Within transition-state theory on HSE06-D3(BJ)//r2SCAN+rVV10, the reaction B-O-H* + SiCl4 → B-O-SiCl3* + HCl (next cycle's ligand exchange; following O-H* + BCl3 → O-BCl2* + HCl and then O-BCl2* + H2O → O-BCl(OH)* + HCl and then O-BCl(OH)* + H2O → O-B(OH)2* + HCl; the grafted B is bonded to one O of the surface) on α-cristobalite SiO<sub>2</sub>(101) at a hydroxyl coverage of 4.9 nm⁻² (one OH per silanol Si) (computational cell spanning 1.63 nm^2) (remark: r2SCAN+rVV10 missed its lab check on barriers) is found to have a log10 of the number of barrier crossings per second per free site from the gas at 1 Torr and 100 °C of -8.1, a log10 of the number of barrier crossings per second per free site from the gas at 1 Torr and 200 °C of -6.2, a log10 of the number of barrier crossings per second per free site from the gas at 1 Torr and 300 °C of -5.0, a log10 of the number of barrier crossings per second per free site from the gas at 1 Torr and 400 °C of -4.0, a base-10 log of the elementary-step rate constant, in s⁻¹, from the adsorbed initial state at 100 °C of -3.5 and a base-10 log of the elementary-step rate constant, in s⁻¹, from the adsorbed initial state at 200 °C of -0.4. Within LAK on r2SCAN geometries, an In atom (bonded to 5 O; to 4 O without the defect; 3.71 Å from the defect) at an O vacancy with one H 2.6 Å away (charge -1; as H on metal; the missing O was bonded to 2 In and 1 Ga; the metals nearest to the vacant site are In at 1.4 Å, In at 1.9 Å, Ga at 2.2 Å, In at 3.4 Å and In at 3.4 Å) in amorphous indium gallium oxide with an atomic In:Ga ratio of 2:1 (remark: such values missed their lab check, which had only other elements; a learned potential made the glass; metals trap two of the electrons, and in HSE06 such forms are almost never as stable as charge +1) is found to have a ¹¹⁵In NMR quadrupolar coupling parameter C_Q of 223 MHz. Within LAK on r2SCAN geometries, a Zn atom (bonded to 4 O; 3.56 Å from the defect) at an O vacancy holding one H (charge +1; as H on metal; the missing O was bonded to 2 In and 2 Zn; nearest metals Zn at 2.0 Å, In at 2.3 Å, In at 2.3 Å, Zn at 3.0 Å and Zn at 3.1 Å) in amorphous In-Ga-Zn-O (In:Ga:Zn = 2:1:3) (remark: such values missed their lab check; a learned potential made the glass) is found to have a ⁶⁷Zn quadrupole coupling C_Q (eQV_zz/h) of -25.6 MHz. GaAlAs2 (P-4m2) with Be on 6.25% of the Ga sites (6.8×10²⁰ cm⁻³) (ordered alloy, periodic array of neutral dopants, at the undoped r2SCAN lattice, no spin-orbit coupling) was studied in HSE06 on r2SCAN geometries (remark: not checked against measurements), where its impurity potential seen by holes 0.21 eV from E<sub>V</sub> at a crystal momentum transfer of 0.55 Å⁻¹ (rms matrix element × V<sub>cell</sub>) equals 17 eV Å³. Within HSE06, arsenic replacing silicon neighboring vanadium replacing silicon in 4H-SiC (first defect on the hexagonal (h) and second on the cubic (k) Si site, net magnetic moment 0 μB when the charge is +2 and 1 μB when it is +1) (remark: the pair isn't bound at some charges; such barriers missed their lab check, and real ones can be far lower) is found to have a classical hole capture barrier at charge +1 from the configuration coordinate diagram of 0.04 eV and an activation barrier for capture of a hole at charge +1, Marcus model of 0.04 eV. Within PBEsol ΔSCF on r2SCAN+rVV10 geometries, a C atom (in C4H10Al; bonded to 3 H and C; 2.2 Å above the adsorbate-free surface's top heavy atom) of reacted AlEt3 (split into C4H10Al (on Ga and O) and C2H5 (on Ga)) on bare β-Ga2O3(010) (coverage 0.73 per nm²) (remark: its lab check passed, but had no case like this; the surface is metastable, as it has a lower form; other products may be lower) is found to have a C 1s core ionization energy (relative to the vacuum level of the surface with no adsorbate, calibrated using one experimental peak) of 290.71 eV. Within r2SCAN+rVV10, atomic N adsorbed on Cu(100), with half a layer of Cl in fourfold hollows (c(2×2)) (adsorbate surface density 0.99 × 10¹⁸ m⁻²) is found to have a surface deformation energy of 0.65 eV, an adsorbate-surface interaction energy E<sub>int</sub> at the adsorbed geometry of -3.60 eV, a nonlocal dispersion contribution to the adsorption energy of -0.15 eV, a change in zero-point energy upon adsorption of 0.10 eV and a harmonic wavenumber of the highest-frequency adsorbate mode of 630 cm-1. Within r²SCAN, F on O's site next to Si on Hf's site in HfO2 (space group Pca21) (charge +1, at a 3-fold site of O, C1 symmetry, local vibrational mode: the 2nd highest of 3, mainly a stretch of O-Si) (remark: its lab check passed, but had no case like this) is found to have a Δω<sub>harm</sub> (²⁸Si→³⁰Si at defect Si) of -11.3 cm-1 and a change in harmonic vibrational frequency on ¹⁸O labelling of one ¹⁶O lying 1.63 Å from the Si of the defect of -21.4 cm-1. Within rev-vdW-DF2//r2SCAN+rVV10, the reaction 1/2 S2(g) → S(surface) on initially bare Ir(100), after adsorbing 10.2 S per nm² (1.18 nm² cell) (remark: r2SCAN+rVV10 missed its lab check) is found to have a mean energy change of the reaction on going from zero to this coverage of -2.44 eV and an average ΔE of reaction over the coverage range from 6.8 per nm² to the present coverage of -0.66 eV. Within r²SCAN, the 14 Zn atoms in amorphous In-Ga-Zn oxide (In:Ga:Zn = 3:1:1) (defect-free, quenched sample 6) (remark: not checked against measurements; a learned potential made the glass) is found to have an atom-to-atom spread (1σ) of the initial-state Zn 1s shift of 0.32 eV, a lowest initial-state Zn 1s BE shift relative to the site average of -0.50 eV and a highest initial-state Zn 1s core-level shift (CLS) with respect to the atoms' mean binding energy of 0.96 eV. a single Ni atom adsorbed on Rh(100) was studied in r2SCAN+rVV10 (remark: this method missed its lab check on metal adatoms; the program warned about an electronic state), where its adatom adsorption energy E<sub>ads</sub> (gas-phase atom as zero, negative if bound) equals -4.366 eV. Within r²SCAN, an In atom (bonded to 5 O; 3.62 Å from the defect) at an O vacancy (charge +2; the missing O was bonded to 2 In and 1 Zn; nearest metals Zn at 2.2 Å, In at 2.3 Å, In at 2.4 Å, Zn at 2.7 Å and In at 3.0 Å) in amorphous In-Ga-Zn oxide (In:Ga:Zn = 3:1:2) (remark: such values missed their lab check, which had only other elements; a learned potential made the glass; includes a lasting rearrangement of the glass) is found to have a ¹¹⁵In NMR quadrupolar coupling parameter C_Q of -113 MHz and an EFG asymmetry parameter η of 0.83. The Mg<sub>Al</sub>-H<sub>i</sub> complex in rhombohedral perovskite AlLaO<sub>3</sub> (minimum-energy configuration at every charge state) was studied in HSEsol (remark: rough, as the host's stress is far from linear; not checked against measurements), where its relaxation volume (charge state -2, electron reservoir at the VBM) equals 14.4 Å^3, its relaxation volume (charge state -2, electron reservoir at the CBM) equals 17.9 Å^3, its dΔE_f/dε for (001) in-plane biaxial strain (positive in tension), q = -2, ε<sub>F</sub> = 0 at the VBM equals -259 meV/%, its strain derivative of the defect formation energy for uniaxial stress along [100] (tensile strain positive), charge state -2, E<sub>F</sub> at the VBM, minimum over defect orientations equals -245 meV/% and its maximum strain derivative of the defect formation energy over orientations, uniaxial tension along [100], charge state -2, Fermi level at the VBM equals 62 meV/%. Ga migration by the vacancy mechanism in HfN (space group Fm-3m) (on Hf's site, paired with a vacancy of Hf, rich limits set by the pure elements or spontaneous vacancies, ignoring other compounds) was studied in RPBE on r2SCAN geometries (remark: the same calculation in r2SCAN missed its lab check; diffusion in real samples may be far faster), where its diffusion activation energy at the equilibrium vacancy concentration under Hf-rich conditions equals 3.62 eV and its diffusion activation energy at the equilibrium vacancy concentration under N-rich conditions equals 2.85 eV. An O atom (bonded to 1 In, 1 Ga and 2 Zn; 3.14 Å from the defect) at an O vacancy with one H 2.7 Å away (charge -1; as H on metal; the missing O was bonded to 2 In and 1 Zn; the metals nearest to the vacant site are Zn at 1.7 Å, In at 1.7 Å, In at 2.3 Å, Zn at 3.2 Å and In at 3.3 Å) in amorphous InGaZnO<sub>4</sub> with a low mass density of 5.53 g cm⁻³ was studied in r²SCAN (remark: not checked against measurements; a learned potential made the glass; metals trap two of the electrons, and in HSE06 such forms are almost never as stable as charge +1; without the cell's charged background, about 0.2 eV higher per unit of positive charge; with the core hole its sign may differ), where its ΔE<sub>B</sub>(O 1s, initial state) with respect to the pristine-film O average equals 0.08 eV and its ΔE<sub>B</sub>(O 1s, initial state) with respect to the same site in the defect-free cell equals -0.12 eV. Within r²SCAN, the Ta<sub>Zr</sub>-H<sub>i</sub> complex in m-ZrO<sub>2</sub> (minimum-energy configuration at every charge state) (remark: not checked against measurements) is found to have a relaxation volume (charge state -1, electron reservoir at the VBM) of 0.3 Å^3 and a relaxation volume (charge state -1, electron reservoir at the CBM) of 0.2 Å^3. Within r²SCAN, an O atom (bonded to 4 Zn; 2.47 Å from the defect) at an O vacancy with one H 2.2 Å away (charge -1; as H on metal; the missing O was bonded to 4 Zn; the metals nearest to the vacant site are Zn at 1.6 Å, Zn at 1.6 Å, Zn at 1.9 Å, Zn at 2.3 Å and Zn at 3.4 Å) in amorphous indium zinc oxide with an atomic In:Zn ratio of 1:5 (remark: such values missed their lab check; a learned potential made the glass; it may ionize in a larger cell; metals trap two of the electrons, and in HSE06 such forms are almost never as stable as charge +1) is found to have a ¹⁷O NMR quadrupolar coupling parameter C_Q of 1.78 MHz and an EFG asymmetry parameter η of 0.66. Within r2SCAN+rVV10, vacancy-compensated Lu-doped Pca2₁ Hf<sub>0.5</sub>Zr<sub>0.5</sub>O<sub>2</sub>, Lu on 6.25% of cation sites and vacancies on 1.56% of O sites (film orientation (111), biaxial strain +2%, one Hf<sub>15</sub>Zr<sub>15</sub>Lu<sub>2</sub>O<sub>63</sub> SQS, switching path: uniform, via Pbcm, oxygen through the cation planes) is found to have a volume per cation at the transition state of 33.97 Å^3 and a theoretical band gap E<sub>g</sub> (at the transition state) of 3.86 eV. Within optB88-vdW//rev-vdW-DF2, the elementary step PF<sub>2</sub>O* + * → PFO* + F* on Pt(111) (remark: the same calculation in rev-vdW-DF2 missed its lab check) is found to have an intrinsic activation energy of the surface step, from the adsorbed reactant of 1.66 eV. the bimolecular gas-phase exchange Ga(CH<sub>3</sub>)<sub>3</sub> + SiF<sub>4</sub> → Ga(CH<sub>3</sub>)<sub>2</sub>F + SiF<sub>3</sub>CH<sub>3</sub> was studied in PW6B95-D3(BJ)//ωB97X-D3(BJ) (remark: not checked against measurements), where its enthalpic barrier at 298 K from infinitely separated reactants along the singlet reaction path equals 63.7 kJ/mol. An ordered monolayer of the phosphonic acid C6H7O3P (R-PO(OH)2 → RPO3H* + ½ H2, R = phenyl) on bare NiAl(110) surface was studied in r2SCAN+rVV10 on rev-vdW-DF2 geometries (remark: not checked against measurements; a small difference, which magnifies errors), where its differential reaction energy per molecule from 3.46 to 4.33 molecules/nm² (negative = favorable) equals -2.7 eV. Within rev-vdW-DF2, the reaction Zr(CH3O)(MeCp)2* → Zr(MeCp)2* + CH3O* on Si-terminated ZrSi2(021) (axes c < a < b) (remark: this method missed its lab check; the barrier may be far too high, as the top wasn't joined to the reactant; no saddle, as the path falls straight to the products) is found to have an energy of the highest point on the proposed path relative to the adsorbed reactant of 0.88 eV. A surface Si atom (bonded to 3 Si, and to N of the adsorbate; 0.2 Å below the adsorbate-free surface's top heavy atom) beside reacted SiH2(NEt2)2 (split into C4H12NSi (on Si) and C4H10N (on Si)) on Si(100)-p(2×2) (clean, buckled dimers) (adsorbed at a surface density of 0.42 × 10¹⁴ per cm²) was studied in r2SCAN ΔSCF on r2SCAN+rVV10 geometries (remark: its lab check passed, but had no case like this; other products may be lower), where its Si 2p3/2 core ionization energy (relative to the vacuum level of the surface with no adsorbate, calibrated using one experimental peak) equals 104.57 eV, its XPS chemical shift of Si 2p3/2 from the substrate component equals 0.32 eV, its initial-state contribution to the substrate-referenced silicon 2p3/2 binding-energy shift equals 0.10 eV and its Si 2p3/2 final-state shift vs. the substrate line equals 0.22 eV. outward diffusion of H at the Ru(10-11) surface (the most weakly bound atom of an adsorbed layer of 10.6 H atoms/nm² (7 per cell), with the others left on the surface, from its most stable site 2.15 to 4.3 Å deep to that up to 2.15 Å deep, no tunneling) was studied in rev-vdW-DF2 + harmonic transition-state theory (remark: not checked against measurements), where its lg(k/s⁻¹) at 200 °C equals 3.7, its lg(k/s⁻¹) at 300 °C equals 5.4 and its lg(k/s⁻¹) at 400 °C equals 6.5.